We ran GGA-PBEsol on NaGaO2 (R-3m) and found that its onset of strong absorption (10 per μm) is 2.518 eV, its reflectance at 589 nm is 15.24 %, its refractive index at 589 nm is 2.232, its extinction coefficient at 589 nm is 0.296, its refractive index at 193 nm is 1.911 and its extinction coefficient at 193 nm is 0.515. We ran MS1 on Ge₆SiO₈ (#216) and found that its onset of strong absorption (10 per μm) is 3.659 eV, its reflectance at 589 nm is 14.33 %, its refractive index at 589 nm is 2.218, its extinction coefficient at 589 nm is 0.000, its refractive index at 193 nm is 2.083 and its extinction coefficient at 193 nm is 1.310. We ran GGA-PBEsol on rubidium iodate (#31) (on the lattice of CsIO3) and found that its onset of strong absorption (10 per μm) is 3.408 eV, its reflectance at 589 nm is 13.15 %, its refractive index at 589 nm is 2.138, its extinction coefficient at 589 nm is 0.000, its refractive index at 193 nm is 1.685 and its extinction coefficient at 193 nm is 0.815. When SrAg2Se2 (I4/mmm) is calculated with HSE06 hybrid DFT, the onset of strong absorption (10 per μm) is 2.533 eV, the reflectance at 589 nm is 25.68 %, the refractive index at 589 nm is 3.030, the extinction coefficient at 589 nm is 0.257, the refractive index at 193 nm is 2.078 and the extinction coefficient at 193 nm is 1.695. We ran CAM-B3LYP on NaCuAl₂O₄ (#166) (1 + 1 superlattice) and found that its onset of strong absorption (10 per μm) is 8.574 eV, its reflectance at 589 nm is 5.538 %, its refractive index at 589 nm is 1.615, its extinction coefficient at 589 nm is 0.000, its refractive index at 193 nm is 1.724 and its extinction coefficient at 193 nm is 0.000. When Sr₂MgSe₃ (#71) (on the lattice of Ca2MgSe3) is calculated with HSE06 hybrid DFT, the onset of strong absorption (10 per μm) is 3.837 eV, the reflectance at 589 nm is 17.07 %, the refractive index at 589 nm is 2.408, the extinction coefficient at 589 nm is 0.000, the refractive index at 193 nm is 2.597 and the extinction coefficient at 193 nm is 1.205. When Sc3Rb2CuO6 (C2/m) is calculated with r2SCAN meta-GGA, the onset of strong absorption (10 per μm) is 4.144 eV, the reflectance at 589 nm is 12.94 %, the refractive index at 589 nm is 2.124, the extinction coefficient at 589 nm is 0.000, the refractive index at 193 nm is 2.022 and the extinction coefficient at 193 nm is 1.202. When KSrSb (#129) is calculated with MVS, the onset of strong absorption (10 per μm) is 2.663 eV, the reflectance at 589 nm is 21.33 %, the refractive index at 589 nm is 2.716, the extinction coefficient at 589 nm is 0.020, the refractive index at 193 nm is 0.847 and the extinction coefficient at 193 nm is 1.293. When rubidium hexafluorotitanate(IV) (#225) (on the lattice of Cs2TiF6) is calculated with HSE06 hybrid DFT, the onset of strong absorption (10 per μm) is 7.582 eV, the reflectance at 589 nm is 2.795 %, the refractive index at 589 nm is 1.401, the extinction coefficient at 589 nm is 0.000, the refractive index at 193 nm is 1.561 and the extinction coefficient at 193 nm is 0.000. We ran AM05 on ScSeCl (#216) and found that its onset of strong absorption (10 per μm) is 2.138 eV, its reflectance at 589 nm is 38.01 %, its refractive index at 589 nm is 4.183, its extinction coefficient at 589 nm is 0.360, its refractive index at 193 nm is 1.640 and its extinction coefficient at 193 nm is 1.026. When Ba₂AuAlO₄ (#123) is calculated with HSE06 hybrid DFT, the onset of strong absorption (10 per μm) is 3.973 eV, the reflectance at 589 nm is 14.02 %, the refractive index at 589 nm is 2.197, the extinction coefficient at 589 nm is 0.000, the refractive index at 193 nm is 1.970 and the extinction coefficient at 193 nm is 0.586. We ran r2SCAN meta-GGA on YSbO2F2 (P-4m2) and found that its onset of strong absorption (10 per μm) is 3.508 eV, its reflectance at 589 nm is 16.13 %, its refractive index at 589 nm is 2.342, its extinction coefficient at 589 nm is 0.000 and its refractive index at 193 nm is 2.253.